We ran r2SCAN on tetragonal Sn4AuIr3La2 (space group P-4m2, No. 115) and found that its mean Bader charge (La) is 1.64 e, its mean Bader charge (Ir) is -1.42 e, its mean Bader charge (Au) is -0.83 e and its mean Bader charge (Sn) is 0.45 e. When monoclinic Sn3RhLa3 (space group C2/m, No. 12) is calculated with r2SCAN, the mean Bader charge (La) is 1.37 e, the mean Bader charge (Rh) is -1.25 e and the mean Bader charge (Sn) is -0.95 e. We ran r2SCAN on tetragonal BiSn2Ca5 (space group I4/mcm, No. 140) and found that its mean Bader charge (Ca) is 1.31 e, its mean Bader charge (Sn) is -1.99 e and its mean Bader charge (Bi) is -2.23 e. When hexagonal AlNb3C2 (space group P6_3/mmc, No. 194) is calculated with r2SCAN, the mean Bader charge (Nb) is 1.29 e, the mean Bader charge (Al) is -0.23 e and the mean Bader charge (C) is -1.82 e. When orthorhombic AsPO4 (space group Pnma, No. 62) is calculated with r²SCAN+rVV10, the mean Bader charge (As) is 1.95 e, the mean Bader charge (P) is 3.87 e and the mean Bader charge (O) is -1.46 e. We ran r2SCAN on monoclinic Ag2Y6C (space group P2_1/c, No. 14) and found that its mean Bader charge (Y) is 1.37 e, its mean Bader charge (Ag) is -2.60 e and its mean Bader charge (C) is -2.44 e. We ran r2SCAN on Mg13Ag2 (space group P-1) and found that its mean Bader charge (Mg) is 0.48 e and its mean Bader charge (Ag) is -3.12 e. When monoclinic Li2K2P2O7 (space group C2/c, No. 15) is calculated with r2SCAN, the mean Bader charge (K) is 0.87 e, the mean Bader charge (Li) is 0.91 e, the mean Bader charge (P) is 3.85 e and the mean Bader charge (O) is -1.61 e. When orthorhombic MgY2 (space group Pnma, No. 62) is calculated with r2SCAN, the mean Bader charge (Y) is 0.75 e and the mean Bader charge (Mg) is -1.51 e. We ran r2SCAN on tetragonal Al5Ga3La2 (space group P-4m2, No. 115) and found that its mean Bader charge (La) is 1.36 e, its mean Bader charge (Ga) is -1.03 e and its mean Bader charge (Al) is 0.07 e. We ran r2SCAN on orthorhombic ZnPtNi (space group Amm2, No. 38) and found that its mean Bader charge (Ni) is 0.15 e, its mean Bader charge (Pt) is -0.69 e and its mean Bader charge (Zn) is 0.54 e. We ran r2SCAN on rhombohedral Sn15Sr2Ba2 (space group R-3m, No. 166) and found that its mean Bader charge (Ba) is 1.29 e, its mean Bader charge (Sr) is 1.28 e and its mean Bader charge (Sn) is -0.34 e. We ran r2SCAN on monoclinic AcBa2SbO6 (space group C2/m, No. 12) and found that its mean Bader charge (Ba) is 1.58 e, its mean Bader charge (Ac) is 2.23 e, its mean Bader charge (Sb) is 3.02 e and its mean Bader charge (O) is -1.40 e. We ran r²SCAN+U on Rb3CoF6 (space group P-1) and found that its mean Bader charge (Rb) is 0.91 e, its mean Bader charge (Co) is 1.99 e and its mean Bader charge (F) is -0.79 e. When trigonal Co2ZnF6 (space group P-31m, No. 162) is calculated with r²SCAN+U, the mean Bader charge (Zn) is 1.55 e, the mean Bader charge (Co) is 1.54 e and the mean Bader charge (F) is -0.77 e. When orthorhombic UAuCsS3 (space group Cmcm, No. 63) is calculated with r²SCAN+rVV10, the mean Bader charge (Cs) is 0.82 e, the mean Bader charge (Au) is -0.01 e, the mean Bader charge (U) is 2.08 e and the mean Bader charge (S) is -0.96 e. We ran r²SCAN+rVV10 on monoclinic FeNi2Se6 (space group C2/m, No. 12) and found that its mean Bader charge (Ni) is 0.49 e, its mean Bader charge (Fe) is 0.86 e and its mean Bader charge (Se) is -0.31 e. We ran r2SCAN on Eu3Ni4Ga4 (space group I-43m) and found that its mean Bader charge (Eu) is 1.24 e, its mean Bader charge (Ni) is -0.56 e and its mean Bader charge (Ga) is -0.37 e. We ran r2SCAN on tetragonal AlPd5Mg4 (space group P4/mmm, No. 123) and found that its mean Bader charge (Mg) is 1.58 e, its mean Bader charge (Pd) is -1.64 e and its mean Bader charge (Al) is 1.87 e. We ran r2SCAN on tetragonal Zn3Zr4Mg (space group P4/mmm, No. 123) and found that its mean Bader charge (Mg) is 1.34 e, its mean Bader charge (Zr) is 0.74 e and its mean Bader charge (Zn) is -1.44 e. When tetragonal Ga2Y4C (space group I4/mmm, No. 139) is calculated with r2SCAN, the mean Bader charge (Y) is 1.59 e, the mean Bader charge (Ga) is -2.03 e and the mean Bader charge (C) is -2.28 e. We ran r2SCAN on orthorhombic GaCo2Zr6 (space group Immm, No. 71) and found that its mean Bader charge (Zr) is 0.92 e, its mean Bader charge (Co) is -1.95 e and its mean Bader charge (Ga) is -1.65 e. We ran r²SCAN+U on wolframite-type manganese(II) molybdate (space group P2/c, No. 13) and found that its mean Bader charge (Mn) is 1.65 e, its mean Bader charge (Mo) is 2.87 e and its mean Bader charge (O) is -1.13 e. When CaIn6Bi (space group Cmmm) is calculated with r2SCAN, the mean Bader charge (Ca) is 1.34 e, the mean Bader charge (In) is -0.14 e and the mean Bader charge (Bi) is -0.51 e. When orthorhombic Zn2Au2Ti (space group Cmcm, No. 63) is calculated with r2SCAN, the mean Bader charge (Ti) is 1.48 e, the mean Bader charge (Au) is -0.98 e and the mean Bader charge (Zn) is 0.24 e. When orthorhombic MoNb (space group Imma, No. 74) is calculated with r2SCAN, the mean Bader charge (Nb) is 0.49 e and the mean Bader charge (Mo) is -0.49 e. When tetragonal CaRbIBr2 (space group P4mm, No. 99) is calculated with r²SCAN+rVV10, the mean Bader charge (Rb) is 0.88 e, the mean Bader charge (Ca) is 1.54 e, the mean Bader charge (I) is -0.79 e and the mean Bader charge (Br) is -0.82 e. When rhombohedral Y4N3 (space group R-3m, No. 166) is calculated with r²SCAN+rVV10, the mean Bader charge (Y) is 1.67 e and the mean Bader charge (N) is -2.01 e. When YMgZn (space group P-62m) is calculated with r2SCAN, the mean Bader charge (Y) is 1.49 e, the mean Bader charge (Mg) is 1.22 e and the mean Bader charge (Zn) is -2.71 e. We ran r2SCAN on tetragonal AlPd9Ta2 (space group P4/mmm, No. 123) and found that its mean Bader charge (Ta) is 1.60 e, its mean Bader charge (Pd) is -0.53 e and its mean Bader charge (Al) is 1.53 e. When Na2NiVS4 (space group P-1) is calculated with r2SCAN, the mean Bader charge (Na) is 0.88 e, the mean Bader charge (Ni) is 0.54 e, the mean Bader charge (V) is 1.53 e and the mean Bader charge (S) is -0.96 e. We ran r2SCAN on monoclinic Sn2GaSr (space group C2/c, No. 15) and found that its mean Bader charge (Sr) is 1.38 e, its mean Bader charge (Ga) is -0.45 e and its mean Bader charge (Sn) is -0.46 e.